First-principles data

Formula; Case; Method; Remark; Core-level O 1s binding energy (from the vacuum level of the adsorbate-free surface, calibrated to one measured line) [eV]; Core-level O 1s binding-energy shift (relative to the substrate's own line) [eV]
OH-terminated α-cristobalite SiO2(101) bearing 4.9 single Si–OH groups per square nanometer; "O atom (in C7H12HfNO2; bonded to O and Hf) of the adsorbed product of the step O-Hf(C5H5)(NMe2)2* + H2O2 → O-Hf(C5H5)(NMe2)(OOH)* + HNMe2 (earlier: HfCp(NMe2)3 binds at O-H and loses NMe2 as HNMe2), surface coverage 0.61 nm⁻²"; PBEsol ΔSCF on r²SCAN+rVV10 geometries; "its lab check passed, but had no case like this; the product may have lower forms; less sure, as electrons probably drifted into a level that the hole pulls down"; 537.86; -0.09